Calculated properties

| formula | space group | functional | ΔEf [eV per atom] |
|---|---|---|---|
| As2FeMgNa | P3m1 | r²SCAN | -0.41 |
| MnNiSn | Cmcm | r²SCAN | -0.18 |
| MnCr2Cl6 | P42/mmc | r²SCAN+U | -1.27 |
| Co2Mg2NiSe5 | P-4m2 | r²SCAN | -0.72 |
| CrO3V | R3m | r²SCAN+U | -2.30 |
| Co5Fe4Mn | C2/m | r²SCAN | -0.23 |
| Cu2Ni7O9 | I4/mmm | r²SCAN | -1.03 |
| As2Mn2Sr | P-3m1 | r²SCAN | -0.93 |
| Cs3F3MoO3 | R3 | r²SCAN | -2.66 |
| OPYZn | P63mc | r²SCAN | -2.08 |
| C2FeMn5Zn2 | P4/mmm | r²SCAN | -0.08 |
| chromous oxide | P4/mmm | r²SCAN | -1.77 |
| AlMnPt2 | I4/mmm | r²SCAN | -0.91 |
| Ba2KOSb | P4/mmm | r²SCAN+rVV10 | -1.76 |
| CmNiSnH2 | P63/mmc | r²SCAN | -0.50 |
| Co2KS2 | I4/mmm | r²SCAN | -0.74 |
| Mn2Ni2CuGa | I4mm | r²SCAN | -0.26 |
| Cl6MnMo2 | P42/mmc | r²SCAN+U | -1.08 |
| CoFLaO2 | Pnma | r²SCAN | -2.81 |
| La2NiO4 | I4/mmm | r²SCAN+U | -3.03 |
| Fe6MnN2Pt | P4/mmm | PBE | -0.13 |
| GaMn2NaO4 | I-42m | r²SCAN+U | -2.02 |
| T′-lanthanum copper oxide | I4/mmm | r²SCAN | -2.87 |
| Be4Co3S7 | I-4m2 | r²SCAN | -0.89 |